amorphous multicomponent oxide with In, Ga and Zn cations in a mole ratio of 3:2:1, In atom (neighbours O at 2.05, 2.22, 2.29, 2.36, 2.42 and 2.51 Å; nearest metal Zn at 3.04 Å; 2.57 Å from the defect) with the most spin in its sphere at an O vacancy holding one H (charge 0; as H on metal; the missing O was bonded to 4 In; nearest metals In at 2.1 Å, In at 2.1 Å, In at 2.1 Å, In at 2.6 Å and In at 2.9 Å) by HSE06 on r²SCAN geometries (remark: a learned potential made the glass; it may ionize in a larger cell; this form is never the stable one in HSE06) -> N_s↑ − N_s↓ in the atom's PAW sphere 0.103 electrons, p-orbital spin population in the atom's PAW sphere 0.054 electrons, net spin of d character in the atom's projector augmented-wave sphere 0.009 electrons
amorphous multicomponent oxide with In, Ga and Zn cations in a mole ratio of 1:4:1, O atom (neighbours Ga at 1.78 Å (which has 3 O), Zn at 1.94 Å (5 O), Zn at 2.03 Å (5 O); 3.08 Å from the defect) at an O vacancy holding one H (charge 0; as H on metal; the missing O was bonded to 1 In and 2 Ga; nearest metals Ga at 1.7 Å, In at 2.2 Å, Ga at 2.9 Å, Ga at 3.2 Å and Ga at 3.6 Å) by LAK on r²SCAN geometries (remark: a learned potential made the glass; it may ionize in a larger cell; this form is never the stable one in HSE06) -> N_s↑ − N_s↓ in the atom's PAW sphere 0.005 electrons, p-orbital spin population in the atom's PAW sphere 0.084 electrons
amorphous InGaZnO4, O atom (neighbours Ga at 1.94 Å (which has 3 O), Zn at 1.97 Å (4 O), In at 2.12 Å (5 O), Zn at 2.14 Å (4 O); 3.43 Å from the defect) at an O vacancy holding one H (charge 0; as H on metal; the missing O was bonded to 1 Ga and 2 Zn; nearest metals Ga at 1.9 Å, Zn at 1.9 Å, Zn at 2.2 Å, Zn at 3.4 Å and Ga at 3.8 Å) by DFT-r2SCAN (remark: a learned potential made the glass; it may ionize in a larger cell; this form is never the stable one in HSE06) -> N_s↑ − N_s↓ in the atom's PAW sphere 0.013 electrons, p-orbital spin population in the atom's PAW sphere 0.052 electrons
amorphous indium-gallium oxide (1:1 In:Ga), Ga atom (neighbours O at 1.82, 1.83, 1.86 and 1.87 Å; nearest metal Ga at 3.16 Å; 3.92 Å from the defect) at an O vacancy holding one H (charge 0; as H on metal; the missing O was bonded to 3 In and 1 Ga; nearest metals Ga at 1.7 Å, In at 2.2 Å, In at 2.7 Å, In at 2.8 Å and Ga at 3.5 Å) by DFT-r2SCAN (remark: a learned potential made the glass; this form is never the stable one in HSE06) -> N_s↑ − N_s↓ in the atom's PAW sphere 0.006 electrons, p-orbital spin population in the atom's PAW sphere 0.006 electrons, net spin of d character in the atom's projector augmented-wave sphere 0.001 electrons
amorphous multicomponent oxide with In, Ga and Zn cations in a mole ratio of 2:1:3, In atom (neighbours O at 2.11, 2.13, 2.18, 2.22, 2.27 and 2.36 Å; nearest metal In at 3.07 Å; 4.39 Å from the defect) at an O vacancy with one H 2.1 Å away (charge 0; as H on metal; the missing O was bonded to 2 In, 1 Ga and 1 Zn; the metals nearest to the vacant site are In at 1.7 Å, In at 1.8 Å, Ga at 2.5 Å, Zn at 2.6 Å and Zn at 3.2 Å) by HSE06 on r²SCAN geometries (remark: a learned potential made the glass; this form is never the stable one in HSE06) -> N_s↑ − N_s↓ in the atom's PAW sphere -0.001 electrons, p-orbital spin population in the atom's PAW sphere -0.001 electrons, net spin of d character in the atom's projector augmented-wave sphere 0.000 electrons
amorphous multicomponent oxide with In, Ga and Zn cations in a mole ratio of 3:1:1, Ga atom (neighbours O at 1.80, 1.84, 1.87 and 1.92 Å; nearest metal Zn at 2.91 Å; 5.99 Å from the defect) at an O vacancy holding one H (charge 0; as H on metal; the missing O was bonded to 2 In and 2 Zn; nearest metals Zn at 1.8 Å, In at 2.1 Å, Zn at 2.5 Å, In at 2.5 Å and Zn at 3.7 Å) by HSE06 on r²SCAN geometries (remark: a learned potential made the glass; it may ionize in a larger cell; this form is never the stable one in HSE06) -> N_s↑ − N_s↓ in the atom's PAW sphere 0.007 electrons, p-orbital spin population in the atom's PAW sphere 0.005 electrons, net spin of d character in the atom's projector augmented-wave sphere 0.001 electrons
amorphous indium-zinc oxide (1:5 In:Zn), O atom (neighbours Zn at 1.87 Å (which has 5 O), Zn at 1.94 Å (4 O), In at 2.19 Å (5 O), In at 2.32 Å (4 O); 4.29 Å from the defect) at an O vacancy holding one H (charge 0; as H on metal; the missing O was bonded to 2 In and 1 Zn; nearest metals Zn at 2.0 Å, In at 2.1 Å, In at 2.6 Å, Zn at 2.8 Å and Zn at 3.0 Å) by DFT-r2SCAN (remark: a learned potential made the glass; it may ionize in a larger cell; this form is never the stable one in HSE06) -> N_s↑ − N_s↓ in the atom's PAW sphere 0.005 electrons, p-orbital spin population in the atom's PAW sphere 0.045 electrons
amorphous gallium-zinc oxide (1:2 Ga:Zn), Zn atom (neighbours O at 1.93, 2.00, 2.06 and 2.11 Å; nearest metal Zn at 2.70 Å; 3.72 Å from the defect) at an O vacancy holding one H (charge 0; as H on metal; the missing O was bonded to 1 Ga and 3 Zn; nearest metals Ga at 2.0 Å, Zn at 2.0 Å, Zn at 2.5 Å, Zn at 2.5 Å and Zn at 2.8 Å) by DFT-r2SCAN (remark: a learned potential made the glass; this form is never the stable one in HSE06) -> N_s↑ − N_s↓ in the atom's PAW sphere 0.003 electrons, p-orbital spin population in the atom's PAW sphere 0.003 electrons, net spin of d character in the atom's projector augmented-wave sphere 0.003 electrons
amorphous In-Ga-Zn oxide (In:Ga:Zn = 2:3:1), In atom (neighbours O at 2.07, 2.12 and 2.16 Å; H at 1.97 Å; nearest metal Ga at 2.99 Å; 1.79 Å from the defect) at an O vacancy with one H 2.3 Å away (charge 0; as H on metal; the missing O was bonded to 2 In and 1 Ga; the metals nearest to the vacant site are Ga at 1.7 Å, In at 1.8 Å, In at 2.5 Å, Ga at 2.9 Å and Zn at 3.1 Å) by HSE06 on r²SCAN geometries (remark: a learned potential made the glass; this form is never the stable one in HSE06) -> N_s↑ − N_s↓ in the atom's PAW sphere 0.048 electrons, p-orbital spin population in the atom's PAW sphere 0.039 electrons, net spin of d character in the atom's projector augmented-wave sphere 0.013 electrons